We ran r²SCAN+rVV10 on AuCaCsTe₂ (Cmme, #67) and found that its cell volume per atom is 38.4 A^3/atom. We ran rVV10 on GeSc₂Te₄ (R3̄m, #166) (under biaxial strain of +1.5% in the (0001) plane) and found that its lowest optical-branch frequency at the BZ center (negative for an imaginary mode) is 38.24 cm^-1. We ran r²SCAN+rVV10 on NNiSnSr (P4/nmm, #129) and found that its cell volume per atom is 18.2 A^3/atom. We ran r²SCAN+rVV10 on C₈Y (P6/mmm, #191) and found that its N(E) within ~0.2 eV of E_F is 0.169 states/eV per atom.